Simulation summary

According to DFT (PBEsol), zincblende indium phosphide (space group #216) ([110]–[001] shear strain: +3.6%) has a calculated VBM–CBM gap of 0.46 eV. In the lab, unstrained InP (sphalerite, F-43m) shows a band gap of 1.35 eV (at Γ).